BaRu4Ge4 [No. 87] by r2SCAN → C11 187 GPa, C12 122 GPa, C13 113 GPa, C33 211 GPa, C44 51.8 GPa, C66 103 GPa
Na2VCl4 [Cmmm] by HSE06 → maximum absolute local magnetic moment on V (atomic-sphere integration) 2.52 μB